* amorphous SiO2 with 4.1 OH per nm², carrying the product of O-H* + Ru(EtCp)(dmpd) → O-Ru(EtCp)* + Hdmpd, reaction Ru(EtCp)* + H2 → RuH* + EtCpH, cell footprint 1.45 nm²: r²SCAN+rVV10 (remark: not checked against measurements; one patch of a glass that a learned potential made; the precursor's own reaction is doubtful; the reference surface isn't in its lowest form; the reference surface relaxed to a lower form; the saddle may be that of another motion; the slab has a lower form) activation barrier relative to the adsorbed state 1.50 eV, transition-state energy relative to the separated reactants 1.08 eV
* Si(110), with one H on each top Si atom, etch step (*Si)(*SiH)2SiH + HBr(g) → (*Si)(*SiH)SiHBr + *SiH2 (HBr breaking the Si-Si chain bond), 1.25 nm² cell: r²SCAN+rVV10 (remark: this method missed its lab check on barriers) Ea (from the adsorbed state) 1.59 eV, transition-state energy relative to the separated reactants 1.43 eV, Ea,rev 1.33 eV, overall forward barrier (maximum energy rise between any two states in reaction order) 1.59 eV
* bare TiN(100) surface, reaction Ru(tmm)(CO)3 → Ru(tmm)(CO)2* + CO* (Ru(tmm)(CO)3 = tricarbonyl(trimethylenemethane)ruthenium) at a full inhibitor layer of ethanethiol (bound by EtSH → C2H5S* + ½ H2; 5.0 per nm²), cell footprint 1.78 nm²: optB88-vdW//r²SCAN+rVV10 (remark: not checked against measurements; a higher saddle may lie on the way; from a constrained structure, not a true saddle; its electronic state is in doubt) activation barrier relative to the adsorbed state 1.85 eV
* 2×1-reconstructed Si(001), otherwise H-terminated, reaction GeCl4(g) → GeCl3* + Cl* (dissociative adsorption; GeCl3 goes to the Ge atom and Cl to the Si atom) at the two atoms of one dimer (bare Si and bare Ge), cell cross-section 2.36 nm² parallel to the surface: HSE06-D3(BJ)//r²SCAN+rVV10 (remark: r2SCAN+rVV10 missed its lab check on barriers) Ea from the adsorbed state 0.12 eV, transition-state energy relative to the separated reactants -0.46 eV, Ea,rev 2.83 eV, max(Ej − Ei) over all states i and later states j of the reaction path 0.12 eV
* H-precovered GaN(0001), reaction site excepted, reaction Ga(CH3)3(g) + NH2* → NH(Ga(CH3)2)* + CH4(g) (exchange with a surface group; the two bonds swap partners) at a surface Ga atom, H-covered to 0.75 monolayer, next to an H-covered Ga, 1.05 nm² periodic surface cell: HSE06-D3(BJ)//r²SCAN+rVV10 (remark: not checked against measurements; other bonds change too; the surface rearranged as it relaxed) activation energy from the start of the reaction path 2.30 eV, transition-state energy relative to the separated reactants 0.19 eV, reverse reaction barrier relative to the adsorbed product state 1.39 eV
* amorphous Ta2O5 with 4.7 OH per nm², reaction SiMe3(NMe2) → SiMe3* + NMe2* (SiMe3(NMe2) = (dimethylamino)trimethylsilane), 1.27 nm² cell: ωB97M-V//r²SCAN+rVV10 (remark: r2SCAN+rVV10 missed its lab check on barriers; one patch of a glass that a learned potential made; the slab has a lower form) activation barrier relative to the adsorbed state 0.94 eV, transition-state energy relative to the separated reactants -0.55 eV
* β-Si3N4(0001) with 6.0 NH2 and 6.0 NH per nm², reaction N-Hf(C5H5)(NMe2)2* + NH3 → N-Hf(C5H5)(NH2)(NMe2)* + HNMe2 (co-reactant's ligand exchange; following N-H* + HfCp(NMe2)3 → N-Hf(C5H5)(NMe2)2* + HNMe2; the grafted Hf is bonded to one NH of the surface), 1.50 nm² cell: r²SCAN+rVV10 (remark: this method missed its lab check on barriers) Ea from the adsorbed state 0.72 eV, transition-state energy relative to the separated reactants 0.38 eV, reverse reaction barrier relative to the adsorbed product state 0.34 eV, ΔE‡_overall, largest rise from any state to a subsequent one, desorption step included 0.72 eV
* H-covered Si(001)-2×1, reaction H* + H* → H2(g) (recombinative desorption) at the two atoms of one dimer (Si-H and Sn-H), 2.36 nm² cell: rev-vdW-DF2//r²SCAN+rVV10 (remark: r2SCAN+rVV10 missed its lab check on barriers; a higher saddle may lie on the way; the surface rearranged as it relaxed) forward reaction barrier, Ea,fwd 1.65 eV, reverse reaction barrier relative to the adsorbed product state 0.55 eV